DFT results

## HfO4Sn (Cmmm, No. 65)
r²SCAN results
net magnetization: 0.00 Bohr magnetons per atom

## HfO6SnTh (Pna2_1, No. 33)
r²SCAN results
net magnetization: 0.00 Bohr magnetons per atom

## B12Cl12Sn (Cm, No. 8)
r²SCAN results
net magnetization: 0.00 Bohr magnetons per atom

## LiS2Sc (P3m1, No. 156)
r²SCAN+rVV10 results
net magnetization: 0.00 Bohr magnetons per atom

## Pt2SiS6 (R-3)
r²SCAN+rVV10 results
net magnetization: 0.00 Bohr magnetons per atom

## tetragonal scheelite BiVO4 (I41/a)
r²SCAN+U results
net magnetization: 0.00 Bohr magnetons per atom

## Co3Si4O10Cl2 (P-1)
r²SCAN+U+rVV10 results
remark: the magnetic order is undecided
net magnetization: 0.47 Bohr magnetons per atom

## HgTe9 (C2, No. 5)
r²SCAN+rVV10 results
net magnetization: 0.00 Bohr magnetons per atom

## BDy2LuPb (P4/mmm, No. 123)
r²SCAN results
remark: 4f moments left out
net magnetization: 0.00 Bohr magnetons per atom

## Sr3Mg2CdZn3Sb6 (P3m1)
r²SCAN results
net magnetization: 0.00 Bohr magnetons per atom

## In3NaS5 (Pbam, No. 55)
r²SCAN results
net magnetization: 0.00 Bohr magnetons per atom

## Al2Mg2N4Sr (P4/m, No. 83)
HSE results
net magnetization: 0.00 Bohr magnetons per atom

## CeHfGeO6 (P312)
r²SCAN results
net magnetization: 0.00 Bohr magnetons per atom

## Al2N4W (I-42d, No. 122)
r²SCAN results
net magnetization: 0.00 Bohr magnetons per atom

## BCPSi (P3m1, No. 156)
r²SCAN results
net magnetization: 0.00 Bohr magnetons per atom

## tolbachite (Cl2Cu) (C2/m, No. 12)
r²SCAN results
net magnetization: 0.00 Bohr magnetons per atom

## O5Sr2Tl2 (Cmc2_1, No. 36)
r²SCAN results
net magnetization: 0.00 Bohr magnetons per atom

## O2Pb (Pnma, No. 62)
HSE results
net magnetization: 0.00 Bohr magnetons per atom

## CdSi7Sr4 (P-6m2, No. 187)
r²SCAN results
net magnetization: 0.00 Bohr magnetons per atom

## bixbyite Ga2O3
HSEsol results
net magnetization: 0.00 Bohr magnetons per atom

## BaBeSi (P4/nmm, No. 129)
rev-vdW-DF2 results
net magnetization: 0.00 Bohr magnetons per atom

## Mn2O9PbSi2Sr (Pca2_1, No. 29)
r²SCAN+U results
net magnetization: 0.00 Bohr magnetons per atom

## AsBaCa2Cd5MgP5 (P3m1, No. 156)
r²SCAN results
net magnetization: 0.00 Bohr magnetons per atom

## Br3CsF2MoO (P-1, No. 2)
rev-vdW-DF2 results
net magnetization: 0.00 Bohr magnetons per atom